Computed values

[r2SCAN+rVV10] interface between Cd(0001) and HfN(001): interfacial cleavage energy = 1.52 J/m2, work of adhesion (capped at twice the metal surface energy) = 0.92 J/m2, equilibrium wetting angle θeq = 0 °, interlayer distance at the interface = 2.96 angstrom
[r2SCAN] largely disordered Ba3Ta on a ZrO2 substrate, with 4.5 interfacial O atoms per nm² (remark: a learned potential made the glass; this method failed its lab check): EWF = 3.609 eV
[dielectric-dependent PBE0] Mg0.6Hf0.4O1.4/GaN (remark: a learned potential made the glass): computed insulator bandgap Eg = 6.214 eV
[r2SCAN+rVV10 with dielectric-dependent hybrid r2SCAN band edges] P-4m2 InGaP2(001) [zincblende (100)] on F-43m CuBr(100), fit 2 (remark: not checked against measurements): valence band step from CuBr to InGaP2 = -0.05 eV, conduction band step from CuBr to InGaP2 = -0.83 eV
[r2SCAN with HSE06 band edges] LaPb3 deposited on diamond(111) (remark: this method failed its lab check): electron barrier height = 3.86 eV, hole barrier height = 1.43 eV
[r2SCAN+rVV10] Fm-3m Co(110) on P-62m SrAs(10-10) (remark: this method failed a lab check: work of separation): work of separation (WoS) = 2.22 J/m2
[r2SCAN] Pd2As deposited on 6H-SiC(000-1): interfacial energy = 0.95 J/m2
[r2SCAN+rVV10] monoclinic Al2O3(100)/SrGeTeO6(11-20): work of separation (WoS) = 1.50 J/m2, minimum atom–atom distance between film and substrate = 1.82 angstrom, interface dipole potential step ΔV = 0.04 eV
[r2SCAN+rVV10] Ta2B(101)/Ru(0001): work of separation (WoS) = 5.31 J/m2, minimum atom–atom distance between film and substrate = 2.23 angstrom, contact potential difference Φ(Ta2B) − Φ(Ru) = -1.26 eV
[r2SCAN with hybrid band edges] Ga0.6Si0.4O1.7/4H-SiC (remark: a learned potential made the glass; this method failed a lab check: barrier for electrons): conduction band offset (Ga0.6Si0.4O1.7 relative to 4H-SiC) = -0.105 eV
[r2SCAN+rVV10] ZrRu(111)/rhombohedral Al2O3(0001): minimum atom–atom distance between film and substrate = 2.38 angstrom, interface dipole potential step ΔV = -0.07 eV
[r2SCAN] Y2O3/SiGe (remark: a learned potential made the glass; this method failed its lab check): insulator density = 4.997 g/cc, electronic dielectric constant of the gate insulator = 3.810